Simulation summary

r2SCAN+rVV10 predicts that monoclinic ScAlP [P21/c, no. 14] has a magnetic moment per atom of 0.00 μB per atom. r2SCAN gives tetragonal FeSe2 [P-421m, no. 113] a magnetic moment per atom of 0.00 μB per atom. r2SCAN predicts that tetragonal NbO(PO4) [P-4m2, no. 115] has a magnetic moment per atom of 0.00 μB per atom. r2SCAN+rVV10 predicts that rhombohedral AgZn2InSe4 [R3m, no. 160] has a magnetic moment per atom of 0.00 μB per atom.